Simulation summary

one Mg adatom at the A step of Au(111), the step with a square microfacet by r2SCAN+rVV10 (remark: the adatom is metastable, as it's lower once it enters or rearranges the surface) -> d(Au)_min at the bottom of the step 2.65 Å, adatom Bader charge at the step's foot 1.53 e, magnitude of the Hirshfeld spin moment at the step's foot 0.00 Bohr magnetons